Formula & Space group & Case & Theory & Remark & Result \\
\hline
Ti$_{3}$Ir$_{2}$NiIn$_{2}$Al & - & film with its surfaces parallel to the (010) planes, film thickness ~13 Å, plane indexed on the ordered lattice, Mg replacing the outermost In atoms & GAM & doubtful: the average over energy may be far from the value at the Fermi level itself, and can even change the other way & electronic DOS in a window of about ±0.2 eV centered on the Fermi energy 0.940 states/eV per atom \\
CaPtSiGe$_{2}$ (100) & I4mm & thickness t = 17.4 Å & HSE06 & - & electronic DOS in a window of about ±0.2 eV centered on the Fermi energy 0.270 states/eV per atom \\
NbAsSe$_{5}$ & P2$_{1}$/m & free-standing 2D crystal, 2 monolayers & rVV10 & doubtful & electronic DOS in a window of about ±0.2 eV centered on the Fermi energy 0.362 states/eV per atom \\
IrCo5 & Cm & - & PBEsol & - & electronic DOS in a window of about ±0.2 eV centered on the Fermi energy 1.019 states/eV per atom; spin polarisation of the electronic states near the Fermi level -27.11 %; G$_{Hill}$ 129.4 GPa; Young's modulus (Voigt–Reuss–Hill average) 331.9 GPa; largest on-site spin moment 1.768 Bohr magnetons; Poisson's ratio (Hill) 0.282 \\